TeO2 (P212121), (110) surface
functional: r2SCAN+rVV10
ionization energy: 6.3 eV

(101) Cs2HfO3 surface (Pnma)
functional: r2SCAN+rVV10
ionization energy: 2.8 eV

(11-22) MgAl2CS2 surface (P-3m1)
functional: r2SCAN+rVV10
ionization energy: 5.8 eV

Ba3AgCdS3F3 (Pmmn), (106) surface
functional: r2SCAN
ionization energy: 3.5 eV